the gas-phase reaction TaBr5 + H2O → TaBr4(OH) + HBr was studied in ωB97M-V//PBE0-D3(BJ) (remark: not checked against measurements), where its reaction enthalpy ΔHr at T = 298 K equals -12.4 kJ/mol, its Gibbs free energy change of the reaction at 298 K and 1 bar equals -16 kJ/mol, its Gibbs free energy change of the reaction at 500 K and 1 bar equals -20 kJ/mol and its Gibbs free energy change of the reaction at 700 K and 1 bar equals -24 kJ/mol.
The ledge along [001] on the (110)-oriented surface of NiAl (Pm-3m, no. 221) (single-height step on vicinal (430) with 14.2 Å wide terraces, no reconstruction, PBEsol lowest-energy edge at midpoint chemical potentials, minimum coordination number 8 at Al, 0.5 extra Al atoms per repeat unit with respect to the bulk and terraces, at the Ni site with coordination number 13 within 2.98 Å) was studied in DFT (PBEsol), where its outward displacement from the bulk position normal to the vicinal surface equals 0.08 Å, its average bond length change relative to bulk equals 0.8 % and its centre of gravity of the occupied d states referenced to the Fermi energy equals -2.32 eV.
Within ωB97M-V//ωB97X-D3(BJ), the gas-phase dissociative electron attachment e⁻ + Ru(EtCp)Et(CO) → Ru(EtCp)(CO) + C2H5⁻ (remark: not checked against measurements) is found to have a minimum energy thermochemically required for the reaction at 0 K of 3.19 eV.
aqueous germanium–hydrogen bond oxidation in the GeH(SiH3)(OH)–H cluster model of SiGe with H2O2 as the oxidant (oxidation by a one-step mechanism, 1 mol dm⁻³ etchant, 3 explicit water molecules added) was studied in PBE0-D3(BJ)/SMD//B3LYP-D4 (remark: this method missed its lab check), where its relative Gibbs energy of the pre-reactive complex (25 °C, separated reactants as zero) equals 18.9 kJ/mol, its Gibbs energy of activation Δ‡G from separate reactants (T = 25 °C, making Ge–O and H–O, breaking Ge–H and O–O, transferring 4 H) equals 126.4 kJ/mol and its Gibbs free energy of the product complex relative to the separated reactants at 25 °C equals -362.4 kJ/mol.
Within DFT-LDA, KTaO3 in its perovskite form ((001) film at 0% biaxial strain, space group Pm-3m) (remark: not checked against measurements) is found to have an elastic strain energy relative to the stress-free state of 0.0 meV per formula unit and a mean in-plane stress σ∥ (tension positive) of 0.0 GPa.
A substitutional In impurity at the Ga site in cubic GaSb (neutral, defect concentration 1 × 10²⁰ cm⁻³) was studied in r2SCAN + T-matrix and Boltzmann transport (remark: this method missed its lab check), where its mode-averaged phonon-defect scattering rate at 0.5 THz with only the interatomic force constants (IFCs) perturbed equals 0.0069 ns⁻¹, its mode-averaged phonon-defect scattering rate at 1 THz with only the interatomic force constants (IFCs) perturbed equals 0.20 ns⁻¹, its mode-averaged phonon-defect scattering rate at 1.5 THz with only the interatomic force constants (IFCs) perturbed equals 9.3 ns⁻¹, its mode-averaged phonon-defect scattering rate at 2 THz with only the interatomic force constants (IFCs) perturbed equals 11 ns⁻¹ and its mode-averaged phonon-defect scattering rate at 3 THz with only the interatomic force constants (IFCs) perturbed equals 0.31 ns⁻¹.
Within HSE06 hybrid DFT, C substituting for Cl in an isolated β-ZrNCl monolayer (remark: a further charge may be stable; a charge is only barely stable) is found to have a stable charge state at midgap Fermi level of 1 e, a largest stable q (signed) of 2 e and a most negative stable charge state of -1 e.
Within r2SCAN meta-GGA, a substitutional Rh impurity at the Hf site in m-HfO2 (overall spin moment 1 μB when the defect charge is 0, 0 μB when it is -1) (remark: the host also self-traps holes; from an extrapolated curve; such barriers missed their lab check, and real ones can be far lower) is found to have a ΔEb for hole capture, q = -1 (classical, from potential energy curves along the configuration coordinate) of 0.14 eV.